DFT results

Q: What does r²SCAN give for NdSe2 [No. 129]?
A: The density of states at the Fermi energy is 0.15 per eV per atom.

Q: What does r²SCAN give for NiNbTa [No. 46] (remark: metallic, and in good metals electrons carry most of the heat)?
A: The electron thermal conductivity ke at 300 K (WF law) is 14 W/m·K, the ratio of bulk to shear moduli (K/G) is 2.68, the longitudinal sound velocity is 5.24 km s⁻¹, the S-wave velocity VS is 2.62 km s⁻¹, the Debye velocity is 2.94 km s⁻¹, the TD is 350 K and the minimal lattice thermal conductivity (k_min) is 0.94 W/m·K.

Q: What does r2SCAN+U shifted to the HSE06 gap give for MgMn5O9F [P1]?
A: The principal refractive index at 589 nm approximately along b* is 1.94, the n(589 nm) at 34° from c is 2.28 and the refractive index at 589 nm for light polarized at 17° to a is 2.40.

Q: What does r²SCAN give for Ir3Rh3Mo2 [No. 38]?
A: The elastic tensor component C44 is 184 GPa, the elastic tensor component C55 is 148 GPa and the elastic tensor component C66 is 151 GPa.